Simulation summary

Lu3Pd4 (R-3), (11-20)-oriented surface
functional: r2SCAN+rVV10
surface energy: 1.65 J/m2

Ca3Cu3Ga8 (Immm), (001) surface
functional: DFT-r2SCAN
surface energy: 1.00 J/m2

NiAs-type niobium(II) sulfide, (10-12)-oriented surface
functional: DFT-r2SCAN
surface energy: 0.79 J/m2

MgIn2GeN4 (Pmn2_1), (110)-oriented surface
functional: DFT-r2SCAN
surface energy: 1.54 J/m2

YSi3 (I4/mmm), (101) surface
functional: DFT-r2SCAN
surface energy: 0.89 J/m2

LiNiNbO4 (P4_322), (110)-oriented surface
functional: DFT-r2SCAN
surface energy: 0.91 J/m2

TiNb3O6 (R-3), (3-1-21)-oriented surface
functional: DFT-r2SCAN
surface energy: 1.15 J/m2

Ba3In2WO9 (P-3m1), (10-10) surface
functional: DFT-r2SCAN
surface energy: 1.13 J/m2